Simulation summary

* LaRu2Ga2 [I4/mmm]: DFT (r2SCAN) density of states within about 0.2 eV of the Fermi level 0.692 states/eV per atom, Drude plasma energy (mean over directions) 3.652 eV, Drude plasma energy (in the basal plane) 3.320 eV, Drude plasma energy (along c) 4.240 eV, resistivity times mean free path, ρλ (mean over directions) 14.54 10⁻¹⁶ Ω m², resistivity times mean free path, ρλ (in the basal plane) 16.58 10⁻¹⁶ Ω m²
* HgZn5S3Se3 [P3m1]: DFT (r2SCAN) volume 22 Å³ per atom
* Cd3HgSb4P4 [R3m]: DFT-PBEsol volume 23 Å³ per atom
* CaGe4O9 [C2], (010) plane strained biaxially by +1%: PBE0-1/3 calculated band gap 6.7 eV
* ZnGaAlS4 [I-4]: PBEsol+D3(BJ) (remark: doubtful: it includes the strain energy of another functional's geometry) energy of formation -0.9 eV per atom
* InAl3P4 [Pmm2]: SevenNet-l3i5 (machine-learned potential) (remark: without LO-TO splitting) top optical phonon 401 cm⁻¹
* LaNi2Si2 [I4/mmm]: DFT-PBEsol volume 16 Å³ per atom
* full-Heusler NbFe2Al [Fm-3m]: DFT (r2SCAN) volume 13 Å³ per atom
* TaNi2Si2 [I4/mmm]: DFT (LDA) (remark: without LO-TO splitting) top optical phonon 573 cm⁻¹
* NbV3Ni4 [I4mm]: PET-OMat-S (machine-learned potential) energy of formation -0.1 eV per atom
* Sr2AlBiO6 [I4/m]: DFT-PBEsol lattice constant a 5.554 Å, lattice constant c 8.090 Å, density 6.750 g/cm³, mean distance to the nearest neighbour 2.068 Å
* PdAu [C2/m]: MS-PBEl volume 16 Å³ per atom
* K2PI5 [I4mm]: hybrid DFT (HSE06) calculated band gap 2.5 eV
* Rb4SnGe3Sb2Bi2 [Cm]: PET-OMat-S+D3(BJ) (machine-learned potential) volume 36 Å³ per atom
* breithauptite (NiSb) [P63/mmc]: DFT-PBEsol lowest optical phonon at the zone centre (negative if imaginary) 134.1 cm⁻¹
* CoNi2Ga [P4/mmm]: r²SCAN+rVV10 volume 11 Å³ per atom
* LuRhPt [Imma]: r²SCAN+SOC density of states within about 0.2 eV of the Fermi level 0.827 states/eV per atom
* CdIr2Sn2 [P-3m1], (0001) plane strained biaxially by +2%: DFT (r2SCAN) strain normal to the (0001) plane -1.796 %
* TiCoGe [P-62m], +3.6% biaxial strain in the (0001) plane, other dimensions held: WC spin polarisation near the Fermi level 14.48 %, largest spin moment on one atom 0.420 μB
* Zr2Ta2CoIrSi4 [C222]: MACE-MPA-0 (machine-learned potential) (remark: without LO-TO splitting) top optical phonon 492 cm⁻¹
* CdZn2STe2 [I-4m2], +1.5% strain applied along the [001] axis: DD-PBE0 calculated band gap 1.6 eV
* SnPbGe7Si [Cm]: DFT (r2SCAN) density of states within about 0.4 eV of the Fermi level 0.048 states/eV per atom, highest zone-centre vibration of the computed cell 358.2 cm⁻¹, energy of mixing from Sn2Ge7Si and Pb2Ge7Si in the Imm2 structure 1.049 meV/atom
* Co2RuAl3 [P4/mmm]: hybrid DFT (HSE06) calculated band gap 0.0 eV
* VReS3Te [P3m1]: r²SCAN+D3(BJ) density 6.972 g/cm³, mean distance to the nearest neighbour 2.418 Å, lattice constant a 3.212 Å, lattice constant c 12.29 Å, mean distance from the V site to its 6 nearest neighbours 2.350 Å
* 2H-YCuO2, -1.6% strain applied along the [0001] axis: PBEsol+U energy relative to the unstrained cell 2.739 meV/atom, uniaxial stress, positive in tension -3.471 GPa
* AuAgIn [P4/nmm]: DFT (r2SCAN) resistivity times mean free path, ρλ (along c) 13.90 10⁻¹⁶ Ω m²
* CdZn4Te5 [R3m]: r²SCAN+SOC volume 30 Å³ per atom
* VPb2Br6 [C2/m], in the VPb2I6 lattice: HSE12s net moment 0.3 μB per atom
* Mg3Sc6Hf2Ti [Cmmm]: DFT-PBEsol (remark: doubtful: it relaxed to a cell whose proportions differ from the given one's by over 8%) volume 22 Å³ per atom
* FrYTe2 [P6_3/mmc]: hybrid DFT (HSE06) calculated smallest direct gap 2.502 eV
* CdGa4P4Se [R3m], in the CdGa4As4Se lattice: M08-SO calculated smallest direct gap 3.252 eV
* PbCd3Se2Te2 [Amm2]: DFT (r2SCAN) mean electron mass 0.37 electron masses